Computed values

DFT-PBEsol run on V4Cr3Mo2 (Cm) finished: volume = 12.8 Å³/atom
DFT-PBEsol run on (110)-oriented Mg2NiAg surface (Fm-3m, No. 225), d_slab = 11.1 Å finished: work function = 4.07 eV
DFT (LDA) run on MgZnS2 (Pnma), (010) surface, 3.7 Å film (remark: doubtful: it includes the strain energy of another functional's geometry) finished: surface energy = 0.64 J/m2
DFT-HSE06 run on (110)-oriented ordered Ba0.5Sr1.5Zn surface (P4mm, No. 99), d_slab = 11.1 Å (remark: doubtful) finished: density of states within about 0.2 eV of the Fermi level = 0.935 states/eV per atom
DFT-HSE06 run on UBi2 (P4/nmm) (remark: not the ground state; doubtful: it includes the strain energy of another functional's geometry) finished: energy of formation = -0.46 eV/atom; vs lab value: formation enthalpy -102 kJ/mol (298 K)
DFT-r2SCAN run on TiCo (Cmcm, No. 63) finished: lattice constant a = 2.942 Å, lattice constant b = 17.71 Å, lattice constant c = 4.002 Å, density = 6.806 g/cm³, mean distance to the nearest neighbour = 2.424 Å, mean distance from Co to its 11 nearest neighbours = 2.636 Å
DFT-HSE06 run on La4Ni3Sb8 (P-4m2, No. 115), neutral La vacancy (13-fold site), 30-atom host supercell, chemical potentials taken from the elemental phases (remark: doubtful: it includes the strain energy of another functional's geometry) finished: defect formation energy = 4.69 eV
DFT-r2SCAN run on ZrRuAl (P31m, No. 157), neutral Al vacancy, 27 atoms/cell finished: mean outward shift of the defect site's first shell of neighbours = 0.007 Å, largest shift of a host atom = 0.136 Å
DFT-PBEsol run on Pt4Cu3Sn (I4/mmm, No. 139), neutral N in an interstitial position, 32-atom host supercell, chemical potentials taken from the elemental phases finished: defect formation energy = 3.05 eV
DFT-PBEsol run on ordered Mg0.4Zn0.6S0.2Te0.8 (R3m, No. 160) finished: mean electron mass = 0.12 m_e
PET-MAD-S 1.6 (machine-learned potential) run on ordered PdGe0.5Si0.5 (P4mm, No. 99) finished: bulk modulus = 126 GPa
mBEEF run on B2 IrAl (Pm-3m, No. 221), substitutional Rh on the Ir site, 1 in every 16 substituted finished: density of states within about 0.4 eV of the Fermi level = 0.325 states/eV per atom
DFT-HSE06 run on MnGe (P6/mmm), (10-10) surface, 15.9 Å film finished: density of states within about 0.2 eV of the Fermi level = 0.391 states/eV per atom, spin polarisation near the Fermi level = -11.80 %, largest spin moment on one atom = 3.590 μB
DFT-HSE06 run on (010)-oriented K2HgCl4 surface (C2/m, No. 12), d_slab = 4.2 Å finished: calculated band gap = 4.82 eV
DFT-HSE06 run on (110)-oriented AgCl surface (P4_2/mnm, No. 136), d_slab = 22.5 Å (remark: doubtful: the cells may differ in a second way, such as a distortion that only some of them made, so their differences needn't come from the stated change) finished: ionization energy = 6.91 eV; vs lab value: AgCl (Fm-3m): ionisation energy 7.55 eV (UPS)
PET-OMat-S+D3(BJ) (machine-learned potential) run on ordered CsNa0.5Li0.5Te0.75Se0.25 (Fmm2, No. 42) finished: energy of formation = -1.08 eV/atom
r2SCAN+rVV10 run on trirutile-type NiTa2O6, substitutional Co on the Ni site, 1 in every 4 substituted finished: substitution energy = -0.01 eV
DFT-r2SCAN run on Mn2GeO4, (010) surface slab, t ≈ 14 Å, outermost Mn atoms replaced with Co finished: net moment = 1.24 μB/atom
r2SCAN+D3(BJ)-ATM run on Rh4CuZnGa2 (P4/mmm, No. 123), substitutional Ag on the Cu site, 1 in every 4 substituted (remark: doubtful: the average over energy may be far from the value at the Fermi level itself, and can even change the other way) finished: density of states within about 0.4 eV of the Fermi level = 0.585 states/eV per atom
DFT-PBEsol run on WCo (P63/mmc) finished: volume = 12.7 Å³/atom
DFT-r2SCAN run on RbLiH2Br4 (I222) finished: shear modulus (Hill average) = 5.84 GPa, Young's modulus (Hill average) = 15.13 GPa, highest zone-centre vibration of the computed cell = 909.8 cm⁻¹, Poisson's ratio (Hill average) = 0.296, longitudinal speed of sound in a polycrystal = 2.533 km/s, transverse speed of sound in a polycrystal = 1.363 km/s
MACE-MPA-0 (machine-learned potential) run on PdAgZnIn (F-43m, No. 216), substitutional Ni on the Zn site, 1 in every 8 substituted finished: substitution energy = 0.52 eV
DFT-r2SCAN run on cubic CaSiO3 perovskite (Pm-3m, No. 221), substitutional Pd on the Ca site, 12.5% Pd substitution (remark: doubtful: the cells may differ in a second way, such as a distortion that only some of them made, so their differences needn't come from the stated change) finished: lattice constant a = 3.575 Å, mean distance from the doped site to its 12 nearest neighbours = 2.544 Å, change in volume per atom = 0.003 %
r2SCAN+rVV10 run on NiCu3 (Pmmn, No. 59) finished: density of states within about 0.2 eV of the Fermi level = 0.423 states/eV per atom